Crystal; System; Method; Remark; Result
C2 adsorbed on Ru(101̄5) with an O precoverage of 14.8 nm⁻²; in-plane cell area 1.35 nm²; optB88-vdW//rev-vdW-DF2; "the same calculation in rev-vdW-DF2 missed its lab check on clean surfaces; the layer rearranges into a higher form than its reference, and a lower one may exist; the search may have missed a lower arrangement of the layer"; "formation energy referenced to gas-phase CH₄ and H₂ 4.71 eV; change in adsorption energy relative to the clean surface (positive = weaker binding) 2.66 eV"
SiHOC(CH3)(CHC(CH3)(O)) adsorbed on Mo(110); -; rev-vdW-DF2; this method missed its lab check; ΔE_f [CH₄(g)/H₂O(g)/SiH₄(g)/H₂(g) reference] 1.51 eV